Computed values

* K₂LiF₄ (C2/m): r2SCAN meta-GGA net spin moment 0.14 μB per atom